The (100) face of tetragonal Li2AcBS4 in I-42m, no. 121 (6.3 Å thin film) was studied in r²SCAN+D3(BJ)-ATM, where its ionization energy equals 6.21 eV.
Within r²SCAN, a sheet of Ga6Se5S is found to have a calculated largest energy gap near the Fermi level of 2.515 eV and a calculated energy of the lowest unoccupied state relative to the highest occupied state of 2.515 eV.
Within PBEsol, a 2D sheet of monoclinic TaGaOCl4 in C2, no. 5 (thickness of 3 layers) is found to have an electron affinity (EA) of 5.23 eV.
Within PBEsol, the point defect Pb(Ga) in V2GaC MAX phase (substitution level 1/8) is found to have a DOS within ~0.4 eV of E_F of 0.601 states/eV per atom.
A slab model of the (11-20) surface of PtPd2Te6 (t_film ≈ 10 Å, surface ∥ parent {10-10}_hex, Se replacing the outermost Te) was studied in PBEsol, where its calculated VBM–CBM gap equals 0.00 eV.
Within LDA, tetragonal VNi6In in P4/mmm, no. 123 (remark: doubtful: the average over energy may be far from the value at the Fermi level itself, and can even change the other way) is found to have a DOS within ~0.4 eV of E_F of 0.692 states/eV per atom.
Within MS-PBEl, monoclinic TiNb3Al8 in Cm, no. 8 is found to have a DOS within ~0.4 eV of E_F of 0.428 states/eV per atom.
Within r²SCAN, monoclinic Mg2Cd4Se5Te in Cm, no. 8 is found to have a harmonic average of the effective mass of holes over crystal directions of 0.359 m_0.
Within PET-OMat-S (machine-learned potential), the point defect V(Si) (q = 0) in tetragonal AuCu2SiS4 in I-42m, no. 121 (32-atom simulation cell, with respect to the elemental phases) is found to have a defect formation energy of 3.71 eV.
Within PBEsol, the point defect Ca(K) in rhombohedral KAg2AlF6 in R-3, no. 148 (substitution level 1/4) (remark: doubtful) is found to have a total spin moment per cell of 0.373 Bohr magnetons and a max. atomic spin moment m_s of 0.008 Bohr magnetons.
Within MACE-MPA-0 (machine-learned potential), the point defect Pd(Sc) (q = 0) (14-fold site) in rhombohedral Sc4PdAu2Ga in R-3m, no. 166 (32-atom simulation cell, with respect to the elemental phases) is found to have a defect formation energy of 0.29 eV.
The point defect V(C) (q = 0) (next to 5 Hf and 1 Zr) in tetragonal HfZrCN in P4mm, no. 99 (periodic cell with 48 atoms) was studied in r²SCAN+SOC, where its DOS within ~0.4 eV of E_F equals 0.244 states/eV per atom.
The (001) face of tetragonal NiAu in P4/nmm, no. 129 (6.9 Å thin film) was studied in optPBE-vdW (remark: doubtful: it includes the strain energy of another functional's geometry), where its surface formation energy equals 0.90 J/m².
The point defect V(Ag) (q = 0) (6-fold site) in cubic LaAg5 in F-43m, no. 216 (periodic cell with 24 atoms) was studied in r²SCAN+SOC, where its DOS within ~0.4 eV of E_F equals 0.484 states/eV per atom.
Within rVV10, a 2D sheet of rhombohedral SbP in R3m, no. 160 (number of layers: 1) is found to have a cleavage energy of 0.56 J/m².
Within revPBE0, the point defect In(Al) in rhombohedral LaAlO3 in R-3c, no. 167 (substitution level 1/8) is found to have a calculated largest energy gap near the Fermi level of 6.515 eV and a calculated energy of the lowest unoccupied state relative to the highest occupied state of 6.515 eV. In experiments on undoped LaAlO3 (perovskite, R-3c), the band gap is 5.6 eV.
Within HISS, the point defect Ti(Ca) in cubic CaSiO3 perovskite in Pm-3m, no. 221 (substitution level 1/8) (remark: doubtful) is found to have a calculated largest energy gap near the Fermi level of 4.581 eV.
Within r²SCAN, the point defect Te(Se) (4-fold site) in tetragonal NaSe2 in I-42d, no. 122 (substitution level 1/32) is found to have a substitution energy E_sub of 0.30 eV.
cubic TaW in Fd-3m, no. 227 was studied in r²SCAN, where its cell volume per atom equals 16.8 A^3/atom.
The (110) surface of WVO4 in I41md (7.1 Å film) was studied in r²SCAN, where its calculated VBM–CBM gap equals 0.00 eV.
The (010) face of monoclinic Be2ZnTe3 in Cc, no. 9 (6.1 Å thin film) was studied in HSE06, where its calculated VBM–CBM gap equals 2.17 eV.
Within LDA, Zr2Nb2BiSb in Cmcm is found to have a DOS within ~0.4 eV of E_F of 0.580 states/eV per atom.
trigonal CsGeBiBr6 in P312, no. 149 was studied in HSE06, where its E_form equals -1.06 eV/atom.
Within AM05, orthorhombic Ca5Ag2Al in Fmmm, no. 69 is found to have a DOS within ~0.4 eV of E_F of 0.699 states/eV per atom.
Within SCAN+rVV10, a slab model of the (0001) surface of Pt3Zn2 (thickness ≈ 11 Å, indexed as {111} in the underlying cubic cell) is found to have a vacuum work function of 5.25 eV.
cubic SnZn3S4 in P-43m, no. 215 was studied in LDA, where its E_form equals -0.63 eV/atom.
Within HSE06, YSc2In3N6 in Pmm2 is found to have a calculated largest energy gap near the Fermi level of 2.343 eV and a calculated energy of the lowest unoccupied state relative to the highest occupied state of 2.343 eV.
The (101) face of tetragonal InGa2Te4 in I-42m, no. 121 (16.3 Å thin film) was studied in HSE06, where its calculated VBM–CBM gap equals 0.00 eV.
Within r²SCAN, the point defect V(Mn) (q = 0) (next to 6 Mn) in trigonal Ta2CrMn8Al in P3m1, no. 156 (36-atom simulation cell, with respect to the elemental phases) (remark: doubtful) is found to have a defect formation energy of 2.81 eV.
Within HSE06+D3, monoclinic InGa3Te2S2 in Cm, no. 8 is found to have a lattice parameter a of 6.733 Å, a lattice constant b of 3.892 Å, a c-axis length of 16.67 Å, a mass density of 4.890 g/cm^3, an average nearest-neighbour interatomic distance of 2.517 Å and a mean separation ⟨d⟩ between gallium and its 4 closest neighbors of 2.493 Å.
Within MACE-MPA-0 (machine-learned potential), tetragonal CaRhPtGa2 in P4/nmm, no. 129 is found to have a C44 of 25.98 GPa, a Poisson's ratio (Voigt–Reuss–Hill average) of 0.369, a longitudinal acoustic velocity (polycrystalline average) of 3.735 km/s, a v_t (polycrystal) of 1.701 km/s and an elastic Debye temperature θ_D of 214.2 K.
The point defect V(S) (q = 0) (next to 3 In and 1 Sn) in rhombohedral Sn2In3AuS8 in R3m, no. 160 (periodic cell with 28 atoms) was studied in r²SCAN, where its mean outward relaxation of the nearest neighbours around the defect equals -0.014 Å and its maximum host-atom displacement equals 0.990 Å.